Simulation summary

(101)-oriented alpha-cristobalite SiO2 with 4.9 Q3 Si-OH surface sites per nm², band of the Si-O stretch of OH bonded to Si (mixed with the bend of OH bonded to Si; motion of the slab's own bonds; the lower in wavenumber of 2 such; one mode per cell) at the reacting site before the step O-MoOCl3* + H → O-MoOCl2* + HCl (earlier: MoOCl4 binds at O-H and loses Cl as HCl), 1.6 nm² cell by DFT-PBEsol → mean bond distance of the stretching bonds 1.643 Å